formula & space group & theory & incompressibility [GPa] \\
\hline
hexagonal barium rhodium boride (BaRh$_{3}$B$_{2}$) & P6/mmm & r2SCAN & 187 \\
rhombohedral barium manganese oxide (Ba$_{6}$Mn$_{5}$O$_{15}$) & R32 & r²SCAN+U & 104 \\
tetragonal Sr$_{5}$Zn$_{3}$ intermetallic & I4/mcm & r2SCAN & 22 \\
monoclinic Cu$_{3}$Zn$_{2}$ intermetallic & C2/m & r2SCAN & 139 \\
tetragonal P2 Pu1 S6 & P4$_{2}$/m & r²SCAN+rVV10 & 24 \\
tetragonal Zr$_{5}$Ni intermetallic & P4/mmm & r2SCAN & 103 \\
monoclinic Sr$_{2}$CuAg intermetallic & P2$_{1}$/m & r2SCAN & 30 \\
orthorhombic NbZnGa intermetallic & Amm2 & r2SCAN & 159 \\
monoclinic Sr$_{6}$IrZn intermetallic & C2/m & r²SCAN+rVV10 & 16 \\
rhombohedral Ge1 In2 Ni1 O6 & R3 & r²SCAN+U & 179 \\
orthorhombic LaIrZn intermetallic & Pnma & r2SCAN & 102 \\
orthorhombic barium copper manganese telluride (BaCuMnTe$_{3}$) & Cmcm & r²SCAN+rVV10 & 42 \\